First-principles data

According to r2SCAN with HSE06 band edges, Pd on Zr's site in ZrO2 (Pca21) (remark: such peaks were too low in GaN) has an emission peak energy for radiative hole capture in charge state -2 of 1.67 eV. At the r2SCAN+rVV10//rev-vdW-DF2 level, the reaction CH2CHCHC* → CHCHCHC* + H* on Ni(111) (remark: the same calculation in rev-vdW-DF2 missed its lab check) shows an activation energy from the adsorbed reactant of 0.63 eV. At the r2SCAN+rVV10 level, ZnO (wurtzite), Mg content 16.7% of cation sites ((0001) film at 0% biaxial strain, one quasi-random Zn40Mg8O48 cell) (remark: not checked against measurements) shows an ε_11^S (static, ⊥ c) of 7.92 and a static dielectric tensor component ε_33 at fixed strain of 8.80. According to ωB97M-V//ωB97X-D3(BJ), gaseous RuO2H (name: hydridodioxoruthenium) has a ruthenium 4d content of the orbital vacated by vertical electron removal of 48 %, an oxygen 2p content of the orbital vacated by vertical electron removal of 24 %, a ruthenium 5s content of the orbital vacated by vertical electron removal of 15 %, a hydrogen 1s content of the orbital vacated by vertical electron removal of 9 % and an rms radius of the orbital vacated by ionization without geometry relaxation of 1.4 Å. At the HSE level, the O-Si pair (O_{i}–Si_{In}) in bixbyite In2O3 (charge 0, spin 1/2, on the In site with 6 O at a mean 2.19 Å, about C1 symmetry, nucleus: In with 7 O at 2.09 to 2.47 Å, 2.09 Å from the atom with the most spin) (remark: this charge is never the stable one) shows a NQCC of ¹¹⁵In of 211 MHz, an asymmetry parameter of the electric-field-gradient (EFG) tensor of 0.46, a site spin magnetisation (Voronoi-cell integration) of -0.006 electrons, a s contribution to the site's PAW-sphere spin magnetisation of -0.004 electrons, a local p-channel spin population (PAW-sphere projection) of -0.005 electrons and a d-projected spin magnetization within the atom's PAW sphere of -0.001 electrons. According to LAK, Si on Al's site in a stack of amorphous Al2O3 between Mo(110) electrodes (3.1 Å from the electrode's outer plane at interface 1, in the amorphous Al2O3, at a site bonded to 4 O, 8.9×10¹³ per cm²) (remark: one site in one model) has an electrons donated by the defect to the electrode (Bader) of 0.39 and a Bader effective charge of the Si atom (negative = electrons gained) of 3.35 e. At the r2SCAN-D4//ωB97X-D3(BJ) level, gaseous MoCl5(SMe2)⁻ (triplet, anion of: pentachloro(dimethyl sulfide)molybdenum) (remark: the singlet is spin-contaminated, so the true gap is probably about twice this) shows an E(singlet) − E(triplet) of 0.36 eV. At the rev-vdW-DF2//PBE0-D3(BJ) level, the gas-phase reaction CH3CHNH → CH3CN + H2 (remark: not checked against measurements) shows an enthalpy of reaction at 298 K of 38.5 kJ mol⁻¹. According to HSE06 (relaxed in HSE06), interstitial molecular O2 in low-density amorphous InGaZnO4 (ρ = 4.75 g/cm³) (at a site beside a void where it rests at charge 0 as a triplet O2 molecule, with O bonded to no metal, and O bonded to Zn at 2.49 Å, Fermi level at the conduction band minimum, against O2 gas) (remark: a learned potential made the glass; not checked against measurements, and a related check on crystals missed; without dispersion; one site in one model) has a formation energy in charge state -1 of -0.64 eV and a formation energy in charge state -2 of -0.44 eV. At the DLPNO-CCSD(T)/CBS//B3LYP-D4 plus ωB97M-V/SMD solvation level, the reaction of Si(NH2)2F-NHSiH3 (SiN cluster model) with liquid water to break the Si-N bond (3 further explicit waters, in pure water, associative path) (remark: this method missed its lab check; in ωB97M-V/SMD it lies below a neighboring minimum, so is no barrier from that side) shows a Gibbs free energy of the fourth transition state (H transfer) relative to the separated reactants at 25 °C of 29.0 kJ mol⁻¹. According to GGA-PBEsol, the band of the Si-Si stretch of Si bonded to two Cl and two Si (mixed with the symmetric Si-Cl stretch of Cl bonded to Si; the higher in wavenumber of 2 such; one mode per cell) at the reacting site after the step SiCl2(g) → SiCl2* (at the two atoms of one dimer (bare Si and bare Si)) on bare Si(001)-2×1 (2.4 nm² cell) (remark: the product may have lower forms) has a harmonic vibrational frequency of 576 cm^-1. At the rev-vdW-DF2//r2SCAN+rVV10 level, the reaction HF(g) → HF(surface, split or whole) on (100)-(2×1) Si0.5Ge0.5 with a single H on each dimer atom, having adsorbed 3.3 HF per nm² (1.23 nm² cell) (remark: r2SCAN+rVV10 missed its lab check on metals; a rebuilt layer, which a real surface needn't reach; one random arrangement of the alloy) shows a mean differential reaction energy over the range from zero to this coverage of -1.18 eV and an average reaction energy from 2.4 per nm² to this coverage of -0.86 eV. At the r²SCAN level, a self-supporting film (orientation (100), thickness 0.93 nm) of intermetallic Mo3Al (Pm-3n) (7 atomic layers, both faces Al/Mo-terminated, 300 K, current along the more conductive in-plane <100> axis) (remark: not checked against measurements) shows a Sharvin conductance per width G_Sh/W at a Fermi-level offset of -0.2 eV of 7.52 G₀/nm, a Sharvin conductance per width G_Sh/W at a Fermi-level offset of -0.1 eV of 7.77 G₀/nm, a Sharvin conductance per width G_Sh/W at a Fermi-level offset of +0.1 eV of 6.75 G₀/nm and a Sharvin conductance per width G_Sh/W at a Fermi-level offset of +0.2 eV of 7.24 G₀/nm. At the HISS level, interstitial H near the Si0.5Ge0.5/Si(001) interface, with the Si0.5Ge0.5 pseudomorphic (1.4 Å into the Si0.5Ge0.5 from interface 1, bonded to 1 Ge + 1 Si at charge +1, bonded to 1 Si at charge -1) (remark: one site in one model; its depth differs with its charge; the same calculation in HSE06 missed its lab check) shows a (+1/-1) charge transition level above the VBM of Si0.5Ge0.5 of 0.43 eV. At the r2SCAN+rVV10//rev-vdW-DF2 level, MoI* dissociation to Mo* and I* on Mo(110) at a preadsorbed O coverage of 8.0 nm⁻² (1.12 nm² cell) (remark: the same calculation in rev-vdW-DF2 missed its lab check on clean surfaces' barriers; the barrier may be too high, as the path starts above the reactants' lowest state; the layer rearranges into a higher form than its reference, and a lower one may exist) shows an E_TS(covered) − E_TS(clean), both relative to the gas phase of 1.89 eV. At the binary-encounter-Bethe (BEB) theory on Hartree-Fock orbitals with an ωB97M-V threshold level, gaseous BMe(NMe2)2 (name: bis(dimethylamino)(methyl)borane) (remark: not checked against measurements) shows a maximum total electron-impact ionization cross section of 20.2 Å² and a position of the maximum in the electron ionisation cross-section of 76 eV. According to RPBE + a wind-force scattering model, the hop of a host Cu atom into an adjacent Cu vacancy in intermetallic Cu3Al (Pmmn) (2.56 Å jump with fractional vector -0.5, 0, -0.33, from the 4e Cu site to an equivalent one, with the a axis shorter than b) (remark: the same calculation in r2SCAN missed its lab check) has an electromigration wind-force coefficient K, Z*_wind × ρ, with j parallel to the jump vector (negative = force in the direction of electron flow) of -69 μΩ·cm. According to HISS, V_O near the a-Al2O3/β-Ga2O3(-201) interface (0.7 Å into the amorphous Al2O3 from interface 2, at a site bonded to 2 Al + 2 Ga, Fermi level at the VBM of β-Ga2O3, against O2 molecules) (remark: one site in one model; a lower structure may be missing; not checked against measurements) has a defect formation energy in charge state +2 of -3.21 eV. According to LAK on r2SCAN geometries, a Zn atom (bonded to 4 O; to 5 O without the defect; 3.99 Å from the defect) at an O vacancy (charge 0; the missing O was bonded to 2 In, 1 Ga and 1 Zn; nearest metals Ga at 1.7 Å, Zn at 1.7 Å, In at 2.5 Å, In at 3.0 Å and Ga at 3.5 Å) in amorphous 5:1:3 indium-gallium-zinc oxide (remark: such values missed their lab check; a learned potential made the glass) has a nuclear quadrupole coupling constant C_Q of ⁶⁷Zn of 19.0 MHz. At the CCSD(T)//ωB97X-D3(BJ) level, the gas-phase ion-pair formation e⁻ + AsFCl2 → AsFCl⁺ + Cl⁻ + e⁻ (remark: not checked against measurements) shows a 0 K thermochemical threshold energy of 8.55 eV. According to r2SCAN+rVV10, wurtzite GaN with 8.33% Zn on the cation sublattice and 8.33% O on the anion sublattice (stress-free, one quasi-random Ga44Zn4N44O4 cell, single domain) (remark: this method missed its lab check) has a piezo coefficient d33 of 2.9 pm/V, a piezo coefficient d31 of -1.5 pm/V, a piezo coefficient d15 of -3.5 pm/V and a film piezoelectric modulus d33,f under substrate clamping, along c of 2.14 pm/V. At the rev-vdW-DF2 level, SiHN(CH3)2/NbSi2(10-12) (Si-terminated) (remark: this method missed its lab check) shows a formation energy referenced to gas-phase CH4, NH3, SiH4 and H2 of 0.18 eV. At the r2SCAN+rVV10 level, a shorted capacitor of monoclinic (P21/c) Hf0.5Zr0.5O2 (001) between Ti-ended TiN(111) electrodes (8 cation planes thick, ordered alloy, clamped to the polar phase's lattice, twofold axis a along the polar phase's long axis, rock-salt TiN strained to fit the film, abrupt single-domain model, at the wider of its two interfaces) (remark: not checked against measurements; the film reconstructed here) shows a number of contacts per unit area between film O and electrode Ti atoms of 22.7 per nm², a shortest contact distance between film O and electrode Ti atoms of 1.99 Å, a mean separation of film O and electrode Ti atoms in contact across the interface of 2.15 Å, a number of contacts per unit area between film Hf and electrode Ti atoms of 12.6 per nm², a shortest contact distance between film Hf and electrode Ti atoms of 2.95 Å and a mean separation of film Hf and electrode Ti atoms in contact across the interface of 3.25 Å. According to LC-ωPBE-D3(BJ)/SMD//B3LYP-D4, the aqueous cleavage of the Si-H bond of Si(OSiH3)(SiH3)(OH)-H (a cluster model of silicon with oxygen) by water (3 further explicit waters, in pure water, an alternative to the lowest path found, associative path) (remark: this method missed its lab check) has a Δ‡G at 25 °C (greatest increase from the reactants or any preceding local minimum) of 96.6 kJ mol⁻¹.